Calculations on an O atom (bonded to 2 In and 1 Zn; 3.52 Å from the defect) at an O vacancy holding one H (charge -1; as H on metal; the missing O was bonded to 1 In, 1 Ga and 1 Zn; nearest metals In at 1.7 Å, Zn at 1.8 Å, Ga at 2.3 Å, In at 3.7 Å and In at 4.2 Å) in low-density non-crystalline InGaZnO₄ (mass density 4.75 g/cm³) with r2SCAN (remark: such values missed their lab check; a learned potential made the glass; metals trap two of the electrons, and in HSE06 such forms are almost never as stable as charge +1) yield an electric quadrupole coupling constant C_Q of the O-17 nucleus of 5.09 MHz and a η (EFG) of 0.49.
Calculations on gaseous ReMe (name: methylrhenium) with ωB97M-V//ωB97X-D3(BJ) yield an energy of the optimised cation relative to the vertically ionised molecule of 0.00 eV and an energy of the relaxed anion relative to the anion at the neutral geometry of -0.11 eV.
With r2SCAN, we obtain for vacancy-assisted gold migration in tetragonal molybdenum silicide MoSi₂ in I4/mmm (substituting for Mo, as a complex with a vacant Mo site) a Bader atomic charge of gold in the transition-state configuration of -1.03 e, a local magnetic moment on Au in the transition state of 0.0 μB, a saddle-point relaxation volume of 14.8 Å^3, a d_min(Au-Si) at the TS of 2.54 Å and a d_min(Au-Mo) at the TS of 2.98 Å.
With a collision-limit estimate on PBE0-D3(BJ), we obtain for the gas-phase reaction Zn(dmae)2 → Zn(dmae) + dmae (dmae: 2-dimethylaminoethoxo) (remark: not checked against measurements) a log10 k_∞ (s⁻¹), upper bound, 200 °C of -20.7, a log10 k_∞ (s⁻¹), upper bound, 300 °C of -13.3 and a log10 k_∞ (s⁻¹), upper bound, 400 °C of -8.1.
With PBEsol, we obtain for the band of the bend of OH bonded to two Hf (the 3rd highest in wavenumber of 5 such; one mode per cell) at the reacting site after the step O-H* + HfCl4 → O-HfCl3* + HCl on hydroxylated monoclinic HfO2(-111), with 2.3 terminal OH and 2.3 bridging OH per nm² (1.3 nm² cell) (remark: not checked against measurements; the product may have lower forms; rough, from few k-points) an infrared intensity per cell, sum of the two in-plane polarizations of 230 km/mol.
With r2SCAN+rVV10, we obtain for the reaction AlCH3(g) → AlCH3* (adsorption of a growth species) on clean GaN(0001̄) surface with gallium adatoms in a (2×2) arrangement (1.05 nm² surface cell) (remark: not checked against measurements; a bond of the slab itself opens) an adsorbate binding energy E_b (negative if bound) of -5.32 eV.
With RPBE//rev-vdW-DF2, we obtain for the reaction Mo(NH2)Cl3* → MoCl3* + NH2* on Mo/N-terminated β-Mo2N(001) an E_a from the adsorbed reactant of 1.17 eV.
Calculations on Ta in place of one Si atom 0.6 Å below the Co/Si-terminated CoSi(100) surface with rev-vdW-DF2 (remark: this method missed its lab check on pure metals) yield a segregation energy E_seg with respect to the same type of site at a depth of 4.4 Å (negative if this site is favoured) of -0.41 eV.